According to r²SCAN with half a core hole, an O atom (neighbours Zn at 2.01 Å (which has 4 O), In at 2.03 Å (4 O), In at 2.10 Å (5 O)) in a-In–Ga–Zn–O with cation ratio In:Ga:Zn = 2:1:2 (melt-quench model no. 6, without defects, 1 eV smearing, energy calibration from the experimental ZnO peak position) (remark: such values missed their lab check; a learned potential made the glass) has a peak energy of the O K-edge absorption (5th of 5 peaks) of 546.4 eV.
At the LAK with a full core hole on r²SCAN geometries level, an O atom (neighbours Ga at 1.85 Å (which has 5 O), Ga at 1.88 Å (5 O), Ga at 1.94 Å (4 O); 2.62 Å from the defect) at an O vacancy (charge 0; the missing O was bonded to 3 Ga; nearest metals Ga at 1.5 Å, Ga at 1.6 Å, Ga at 2.1 Å, Ga at 3.3 Å and Ga at 3.4 Å) in amorphous In-Ga-O with In:Ga = 1:5 (spectral broadening 1 eV, measured ZnO peak used as the energy calibration standard) (remark: such values missed their lab check; a learned potential made the glass) shows a peak energy of the O K-edge absorption (5th of 5 peaks) of 544.9 eV.
At the LAK with a full core hole on r²SCAN geometries level, an O atom (neighbours In at 2.04 Å (which has 4 O), In at 2.13 Å (5 O), In at 2.16 Å (6 O)) in low-density amorphous InGaZnO4 (5.53 g/cm³) (melt-quench model no. 7, without defects, 1 eV smearing, energy calibration from the experimental ZnO peak position) (remark: such values missed their lab check; a learned potential made the glass) shows a peak energy of the O K-edge absorption (5th of 6 peaks) of 543.3 eV and a peak energy of the O K-edge absorption (6th of 6 peaks) of 546.3 eV.
According to LAK with a full core hole on r²SCAN geometries, an O atom (neighbours Zn at 1.88 Å (which has 5 O), Zn at 1.90 Å (4 O), In at 2.05 Å (5 O)) in amorphous In-Zn-O with In:Zn = 2:1 (melt-quench model no. 8, without defects, 1 eV smearing, energy calibration from the experimental ZnO peak position) (remark: such values missed their lab check; a learned potential made the glass) has a peak energy of the O K-edge absorption (5th of 5 peaks) of 546.4 eV.
According to LAK with a full core hole on r²SCAN geometries, an O atom (neighbours In at 2.15 Å (which has 6 O), In at 2.18 Å (6 O), In at 2.22 Å (6 O), In at 2.28 Å (5 O)) in amorphous In-Ga-Zn oxide (In:Ga:Zn = 2:1:3) (defect-free, quenched sample 3, 1 eV broadening, energy scale calibrated to ZnO's measured peak) (remark: such values missed their lab check; a learned potential made the glass) has a peak energy of the O K-edge absorption (5th of 5 peaks) of 544.4 eV.
At the r²SCAN with a full core hole level, an O atom (neighbours In at 2.04 Å (which has 5 O), In at 2.10 Å (6 O), In at 2.20 Å (5 O), Zn at 2.40 Å (5 O)) in amorphous In-Zn oxide (In:Zn = 1:2) (defect-free, quenched sample 4, 1 eV broadening, energy scale calibrated to ZnO's measured peak) (remark: such values missed their lab check; a learned potential made the glass) shows a peak energy of the O K-edge absorption (5th of 5 peaks) of 545.2 eV.
According to r²SCAN with a full core hole, an O atom (neighbours Ga at 1.85 Å (which has 4 O), Ga at 1.94 Å (5 O), Ga at 2.05 Å (5 O); 2.5 Å from the defect) at an O vacancy (charge +2; the missing O was bonded to 3 Ga; nearest metals Ga at 2.2 Å, Ga at 2.5 Å, Ga at 2.5 Å, Ga at 3.0 Å and Ga at 3.6 Å) in Ga2O3 (amorphous) (spectral broadening 1 eV, measured ZnO peak used as the energy calibration standard) (remark: such values missed their lab check; a learned potential made the glass) has a peak energy of the O K-edge absorption (5th of 5 peaks) of 544.6 eV.